DFT results

FrSnAs (space group P63mc)
functional: r²SCAN+rVV10
dNN(Sn–As): 2.75 Å
dNN(Fr–As): 3.59 Å

PaAgCsS3 (space group Cmcm)
functional: r²SCAN+rVV10
dNN(Ag–S): 2.49 Å
dNN(Pa–S): 2.77 Å
dNN(Cs–S): 3.49 Å

Au6Mg12Ba (space group R-3m)
functional: r²SCAN
dNN(Mg–Au): 2.70 Å
dNN(Ba–Mg): 3.92 Å

Ru2MnTi (space group P4/mmm)
functional: r²SCAN
dNN(Ti–Ru): 2.62 Å
dNN(Mn–Ru): 2.64 Å

HfCoAl4 (space group Pmma)
functional: r²SCAN
dNN(Co–Al): 2.28 Å
dNN(Hf–Co): 2.67 Å

RhSc3O (space group I4/mcm)
functional: r²SCAN
dNN(Sc–O): 2.18 Å
dNN(Sc–Rh): 2.72 Å

Mg2Pd3In2 (space group R-3m)
functional: r²SCAN
dNN(Pd–In): 2.69 Å
dNN(Mg–Pd): 2.73 Å

Mn3Ru (space group Immm)
functional: r²SCAN
first-neighbor distance r(Mn–Mn): 2.58 Å
dNN(Mn–Ru): 2.63 Å

TaFeKS3 (space group P2_1/m)
functional: r²SCAN
dNN(Fe–S): 2.28 Å
dNN(Ta–S): 2.45 Å
dNN(K–S): 3.12 Å

BaZnGa3 (space group I-4m2)
functional: r²SCAN
first-neighbor distance r(Ga–Ga): 2.65 Å
dNN(Zn–Ga): 2.65 Å
dNN(Ba–Ga): 3.44 Å

SnInTi6 (space group Amm2)
functional: r²SCAN
first-neighbor distance r(Ti–Ti): 2.79 Å
dNN(Ti–In): 2.89 Å
dNN(Ti–Sn): 2.90 Å

Sm2Se5O13 (space group P2_1/c)
functional: r²SCAN+rVV10
dNN(Se–O): 1.65 Å
dNN(Sm–O): 2.32 Å

AmKSiS4 (space group P2_1)
functional: r²SCAN+rVV10
dNN(Si–S): 2.10 Å
dNN(Am–S): 2.82 Å
dNN(K–S): 3.21 Å

LaCaSi3 (space group Cmcm)
functional: r²SCAN
first-neighbor distance r(Si–Si): 2.32 Å
dNN(Ca–Si): 3.07 Å
dNN(La–Si): 3.23 Å

CdCs2H2Br6 (space group C2/m)
functional: r²SCAN+rVV10
dNN(H–Br): 1.45 Å
dNN(Cd–Br): 2.70 Å
dNN(Cs–Br): 3.72 Å

NdO(NO3) (space group Pcca)
functional: r²SCAN+rVV10
dNN(N–O): 1.20 Å
dNN(Nd–O): 2.31 Å